DFT results

BrCl5Cs2Mn (I4mm), parallel spin alignment
functional: GGA-PBEsol
largest spin moment on one atom: 2.856 μB

Ba2Ge2AsP3 (C2), +1.6% uniaxial strain along [001], other dimensions held
functional: TASK
computed band gap: 1.19 eV

As3Ga2In2P (Cc), P1 chemical order, 58% hetero-pairs
functional: HSE06
density: 5.204 g/cm³
mean distance to the nearest neighbour: 2.475 Å
lattice constant a: 14.28 Å
lattice constant b: 8.274 Å
lattice constant c: 8.260 Å
β of the conventional cell: 125.2 °

Cl2Fr3H (P-3m1)
functional: HSE06
computed band gap: 3.58 eV

CuNiY (Pmma)
functional: SevenNet-0 (machine-learned potential)
remark: doubtful: it relaxed to a cell whose proportions differ from the given one's by over 8%
lowest optical phonon at the zone centre (negative if imaginary): 55.34 cm⁻¹

LaYO3 (lanthanum yttriate) (R-3)
functional: LDA (VWN)
computed smallest direct gap: 4.286 eV

Al4As5Ga (I-4m2), +2% [110] uniaxial strain
functional: GGA-PBEsol
volume: 23.0 Å³ per atom

K2NiF4-type dicalcium germanate, +0.5% [110] uniaxial strain
functional: GGA-PBEsol
computed band gap: 3.19 eV